First-principles data

cubic copper (Cu) in Fm-3m, pair of substitutional ruthenium (replacing copper) and interstitial hydrogen atoms, 3.20 Å pair in a 108-site cell, 3 host atoms common to both first shells, H–Cu coordination number 6 by RPBE on rescaled r2SCAN geometries (remark: not checked against measurements) => pair binding energy (positive when binding is favorable) -0.057 eV